| formula | symmetry | method | electron band mass [mₑ] |
|---|---|---|---|
| Li2TlAsO4 | I-42m | TASK | 0.94 |
| MgAl2SeSTe2 | P1 | HLE17 | 0.31 |